Crystal	Space group	System	Theory	Theoretical min. direct gap [eV]
In3Al2P4As	Imm2	(010) surface, 8.1 Å film	r²SCAN	1.792
Ga2Al3AsSb4	Cm	(010) slab, 4.3 Å slab	DFT-LDA	1.471